DFT results

According to r2SCAN, the recoil ejection of F from the surface of fluorinated monoclinic HfO2(-111), with 18.3 F per nm² (kick 50° from the outward normal at a random open azimuth to the F atom, which has 1 F-Hf bond to the surface and is outermost, 1.31 nm² cell at 0 K) (remark: not checked against measurements) has a neutral F removal energy at frozen geometry of 7.15 eV.